formula	system	theory	remark	harmonic frequency ω [cm^-1]
OH-terminated amorphous SiO2 (4.1 OH nm⁻²)	band of the bend of OH bonded to Si (the 2nd highest in wavenumber of 3 such; one mode per cell) at the reacting site before the step O-H* + SiMe3(OMe) → O-SiMe2(OMe)* + CH4, A_cell = 1.5 nm²	rev-vdW-DF2	such values missed their lab check in r2SCAN+rVV10; one small patch, and a learned potential made the glass	912